According to r2SCAN, the Cu(fcc)/Ru(hcp) interface with (111)/(0001) orientation (the lowest in energy of 3 small samples, listed from the bottom up, matched at 13:12 surface cells, strained by up to 1.4%, each crystal's close-packed rows turned from the last one's by 16°, with about 50% of the atoms exchanged at random between the two interfacial planes) (remark: the mixing is imposed, and needn't be stable) has a net Bader charge per area of the lower Cu of 1.2 e/nm² and a net Bader charge per area of the upper Ru of -1.2 e/nm².

According to PBEsol, Al-site Pt in alpha-aluminium oxide in R-3c (charge +1) has an on-site force constant of Pt (softest direction) of 48.5 eV/Å², an on-site force constant of Pt (intermediate direction) of 52.7 eV/Å² and an on-site force constant of Pt (stiffest direction) of 52.7 eV/Å².

According to harmonic transition-state theory on optB88-vdW//rev-vdW-DF2, Al(CH₃)Cl₂* → AlCl₂* + CH₃* on Mo(111) (remark: the same calculation in rev-vdW-DF2 missed its lab check on barriers) has a log10 of the forward rate constant in s⁻¹ (200 °C) of 6.4, a log10 of the forward rate constant in s⁻¹ (300 °C) of 7.5, a log10 of the forward rate constant in s⁻¹ (400 °C) of 8.2, a log10 of the backward rate constant in s⁻¹ (300 °C, per site at unit coverages) of 8.2 and a log10 of the reaction probability per collision from the gas (300 °C) of 0.0.

At the rev-vdW-DF2 level, the reaction RhO(Cp)* → RhO* + (Cp)* on Rh(111) (remark: this method missed its lab check; DFT didn't follow the whole path) shows an activation barrier from the adsorbed reactant of 0.78 eV.

According to r2SCAN, vacancy-assisted W migration in nickel monoaluminide (NiAl) in Pm-3m (on Ni's site, paired with a vacancy of Ni) has a magnetic moment of W (at the transition state) of 0.0 μB, a relaxation volume (at the transition state) of 12.3 Å³, a shortest W-Al distance (at the transition state) of 2.53 Å and a shortest W-Ni distance (at the transition state) of 2.81 Å.

According to r2SCAN+rVV10, a short-circuited Ru(0001)/Hf<sub>0.5</sub>Zr<sub>0.5</sub>O<sub>2</sub>(111)/Ru(0001) capacitor with a polar Pca2_1 film (6 cation planes thick, ordered alloy, hcp Ru strained to fit the film, abrupt single-domain model, polarization counted from cubic fluorite, with Y in place of all the outermost cations and 1/2 O removed for each outermost cation at its top interface, polarized toward the top interface) (remark: the same calculation in HSE06 missed its lab check) has an electron barrier (interface that the polarization points away from) of 1.77 eV, an electron barrier (interface that the polarization points toward) of 2.05 eV, a hole barrier (interface that the polarization points away from) of 2.76 eV and a hole barrier (interface that the polarization points toward) of 2.47 eV.

According to PBEsol (partly with r2SCAN force constants) + T-matrix and Boltzmann transport, C-site Se in 4H-silicon carbide in P6<sub>3</sub>mc (4H polytype, hexagonal (h) C site, charge +2, no free-carrier scattering, 1e20 defects/cm³, averaged over directions) (remark: the same calculation in r2SCAN missed its lab check on dopants that give free carriers; the defect's scattering is probably a little low) has a reduction of the lattice thermal conductivity at 300 K of 61 % and an added thermal resistivity at 300 K of 3.7 m K/kW.

According to r2SCAN, N on O's site with added H near the interface of amorphous Al2O3 on bixbyite In2O3(001) (2.5 Å into the bixbyite In2O3 from interface 1) (remark: one site in one model; not checked against measurements) has a passivation reaction energy (negative if exothermic) exchanging atoms with H2 molecules (Fermi level at mid-gap of bixbyite In2O3) of -1.89 eV.

At the HISS level, Si_2O≡Si dangling bond near the Si(001)/SiO<sub>2</sub> interface (1.2 Å into the Si from interface 1, total charge 0, reaction: Si-H → bare Si + H in a nearby bond) (remark: one path at one site in one model; the same calculation in HSE06 missed its lab check) shows a forward barrier of 3.21 eV, a reverse barrier of 0.59 eV and a reaction energy (final less initial state) of 2.62 eV.

According to HSE06 on r2SCAN+rVV10 geometries, the 180° wall between polar domains on the (10-10) plane of wurtzite ZnSe (the zigzag inversion boundary IDB*) (remark: not checked against measurements) has a wall energy of 122.5 mJ/m² and a barrier for the whole wall to move one step of 223.1 mJ/m².

At the optB88-vdW//rev-vdW-DF2 level, the reaction Mo(NH3)Cl3* → MoCl3* + NH3* on Mo/N-terminated β-Mo2N(001) (remark: this method puts whole depositions too far uphill; the program warned about an electronic state) shows a reaction energy (each species adsorbed separately) of 0.12 eV.

According to r2SCAN+rVV10, the etch step (*Si)3Si• + HCl(g) → (*Si)3SiCl + H(g) (the dangling bond taking Cl from HCl) on Si(111), with one H on each top Si atom (1.15 nm² cell) has a zero-point correction to the activation barrier (from the adsorbed state) of -0.13 eV, a zero-point correction to the transition-state energy (relative to the separated reactants) of -0.12 eV, a zero-point correction to the adsorption energy before reaction of 0.01 eV and a zero-point correction to the reaction energy (from the separated reactants to the separated products) of -0.14 eV.